DFT results

Compound	System	Theory	Remark	¹⁷O quadrupole coupling constant (C_Q) [MHz]
amorphous Ga-Zn mixed oxide with a molar Ga-to-Zn ratio of 5:1	O atom (bonded to 2 Ga and 1 Zn; 3.07 Å from the defect) at interstitial H (charge -1; as a hydroxyl; nearest metals Ga at 2.4 Å, Ga at 2.5 Å, Ga at 2.5 Å, Ga at 2.7 Å and Ga at 2.9 Å)	LAK on r²SCAN geometries	such values missed their lab check; a learned potential made the glass; metals trap two of the electrons; includes a lasting rearrangement of the glass	4.86
amorphous mixed oxide of indium, gallium and zinc in the atomic proportions 2:3:1	O atom (bonded to 2 In and 1 Ga; 2.67 Å from the defect) at interstitial H (charge -1; as a hydroxyl; nearest metals Ga at 2.5 Å, In at 2.6 Å, In at 2.7 Å, In at 3.0 Å and In at 3.2 Å)	HSE06 on r²SCAN geometries	such values missed their lab check; a learned potential made the glass; it may ionize in a larger cell; metals trap two of the electrons, and in HSE06 such forms are almost never as stable as charge +1	4.87
amorphous In-Ga-Zn oxide (In:Ga:Zn = 2:1:3)	O atom (bonded to 2 Ga and 1 Zn; 3.73 Å from the defect) at interstitial H (charge -1; as H on metal; nearest metals Zn at 1.7 Å, Zn at 1.8 Å, Zn at 1.9 Å, Ga at 3.5 Å and In at 3.5 Å)	LAK on r²SCAN geometries	such values missed their lab check; a learned potential made the glass; usually not the lowest form at this charge; includes a lasting rearrangement of the glass	3.80
amorphous mixed oxide of indium, gallium and zinc in the atomic proportions 4:1:1	O atom (bonded to 2 In and 1 Ga at 1.80 to 2.11 Å), quenched sample no. 5, free of defects	LAK on r²SCAN geometries	such values missed their lab check; a learned potential made the glass	4.97